Q: What does r2SCAN+D3(BJ) give for a neutral As vacancy (site 3 of 4) in Ga6AlAs4Sb3 in Cm (42-atom cell, from the pure elements) (remark: doubtful: it includes the strain energy of another functional's geometry)?
A: The ΔEf is 3.70 eV.

Task: estimate the SevenNet-0 (machine-learned potential) result for the neutral S(Zr) defect (site 2 of 2) in monoclinic S2Zr in C2/m (S-rich limit, 36-atom supercell).
Answer: ΔEf 1.33 eV

Q: What does DFT (r2SCAN) give for the neutral Rh(V) defect in tetragonal B2Mg2Rh5V in P4/mbm (40-atom supercell, referenced to the pure elements)?
A: The ΔEf is 1.26 eV.

Task: estimate the DFT-PBEsol result for the neutral N(i) defect in trigonal CuGaMg3PdY3 in P3 (27-atom supercell, referenced to the pure elements).
Answer: ΔEf -1.99 eV

Q: What does PET-OMat-S (machine-learned potential) give for the neutral V(Ni) defect in cubic GaNi4Sc in F-43m (24-atom supercell, referenced to the pure elements)?
A: The ΔEf is 1.36 eV.

Q: What does MACE-MPA-0 (machine-learned potential) give for the neutral V(Ti) defect (next to 8 Rh and 4 Ti) in monoclinic MnRh6Ti5 in P2/m (24-atom supercell, referenced to the pure elements)?
A: The ΔEf is 1.97 eV.

Q: What does DFT (r2SCAN) give for a neutral Pt vacancy (site 2 of 3) in La2Pt4GeSi3 in P-4m2 (30-atom cell, from the pure elements)?
A: The ΔEf is 1.93 eV.

Q: What does DFT-PBEsol give for the neutral V(Sb) defect (next to 1 Ga and 3 In) in monoclinic GaIn3P2Sb2 in Pm (32-atom supercell, referenced to the pure elements)?
A: The ΔEf is 0.77 eV.